Calculated properties

## BeGaSiN3 [C222]
hybrid DFT (HSE06) results
calculated least direct gap: 4.73 eV